Computed values

| formula | functional | VBO (film − the substrate) [eV] | CBO (film − the substrate) [eV] |
|---|---|---|---|
| F4̄3m CdTe (110)/C2/c LuNbO₄ (110) junction | r2SCAN+rVV10 with HSE06 band edges | 1.97 | -1.95 |
| Fm-3m PbSe(100) on R-3m RbLaS2(10-14) | r2SCAN+rVV10 with HSE06 band edges | 1.68 | -1.44 |
| Pnma Ca₃AsN (100)/P4₂/mnm SnO₂ (110) junction | r2SCAN+rVV10 with HSE06 band edges | 3.21 | 1.99 |
| P63/mmc BN(0001) on I4122 CdAs2(100) | r2SCAN+rVV10 with HSE06 band edges | -3.02 | 1.58 |